- cubic LaH<sub>3</sub>, (110)-oriented surface, 11.7 Å film: DFT (PBE) ionization energy 2.44 eV
- ordered Si<sub>0.5</sub>Ge<sub>0.5</sub> (Imm2, No. 44), (010)-oriented surface, 3.9 Å film, hydrogen-capped: HSE06@PBE ionization energy 5.35 eV
- Cd2ZnTe3 (P3m1), (11-20) surface, 4.6 Å film: DFT (PBE) ionization energy 5.42 eV
- ordered K<sub>0.5</sub>Na<sub>0.5</sub>H (P4/mmm, No. 123), (110)-oriented surface, 10.3 Å film: DFT (PBEsol) ionization energy 3.71 eV
- ordered Mg<sub>0.8</sub>Cd<sub>0.2</sub>S (R3m, No. 160), (11-20)-oriented surface, 4.1 Å film: DFT (PBE) ionization energy 6.55 eV
- YInAl<sub>2</sub>N<sub>4</sub> (R3m, No. 160), (11-20)-oriented surface, 7.8 Å film: DFT (PBEsol) ionization energy 4.01 eV
- ordered InP<sub>0.5</sub>As<sub>0.5</sub> (I-42d, No. 122), (110)-oriented surface, 12.9 Å film: DFT (PBE) ionization energy 5.01 eV
- GaAl3PAs3 (Cm), (010) surface, 4.0 Å film: HSE06@PBE ionization energy 6.05 eV
- HCdOCl (P63mc), (11-20) surface, 9.1 Å film: DFT (LDA) ionization energy 7.23 eV
- BN (Fmm2, No. 42), two-dimensional structure, 2 layers: DFT (r2SCAN) ionization energy 5.97 eV
- In2BAs3 (P3m1), (11-20) surface, 8.1 Å film: DFT (PBE) ionization energy 4.74 eV
- TaNbO<sub>5</sub> (Pmn2<sub>1</sub>, No. 31), (100)-oriented surface, 5.8 Å film: revTPSS ionization energy 6.13 eV
- In<sub>2</sub>Ga<sub>2</sub>AlP<sub>5</sub> (R3m, No. 160), (11-20)-oriented surface, 6.0 Å film: revPBE+D3(BJ) ionization energy 5.33 eV
- CdHgZnSe<sub>3</sub> (P3m1, No. 156), (11-20)-oriented surface, 4.3 Å film: DFT (PBE) ionization energy 5.67 eV
- In<sub>3</sub>GaAlP<sub>5</sub> (R3m, No. 160), (11-20)-oriented surface, 8.1 Å film: DFT (r2SCAN) ionization energy 5.61 eV
- Sc<sub>2</sub>Te<sub>3</sub> (R-3m, No. 166), two-dimensional structure, 2 layers: hybrid DFT (HSE06) ionization energy 5.55 eV
- WS2, neutral S-on-W antisite in a sheet, 36-atom cell: DFT (PBEsol) ionization energy 5.34 eV
- CsBSe3 (P21/c), (001) surface, 8.9 Å film: DFT (PBEsol) ionization energy 4.56 eV
- cubic Li<sub>2</sub>S, (110)-oriented surface, 4.0 Å film: DFT (r2SCAN) ionization energy 5.46 eV
- 1T-PtSe<sub>2</sub>, two-dimensional structure, 2 layers: DFT (LDA) ionization energy 4.95 eV
- La<sub>2</sub>ScInO<sub>6</sub> (P2<sub>1</sub>/c, No. 14), (010)-oriented surface, 11.5 Å film: DFT (PBE) ionization energy 5.47 eV
- GaN, (10-10)-oriented surface, 11.0 Å film: HSE06@PBE ionization energy 6.54 eV; vs lab value: GaN (P63mc): ionisation energy = 7.5 eV (p-type; sum of electron affinity and band gap)
- TiO<sub>2</sub>, (001)-oriented film, about 9 Å thick, with Se for the outermost O: DFT (r2SCAN) ionization energy 6.96 eV
- ordered Na<sub>0.5</sub>Li<sub>0.5</sub>Cl (R-3m, No. 166), (11-20)-oriented surface, 9.4 Å film: DFT (r2SCAN) ionization energy 6.69 eV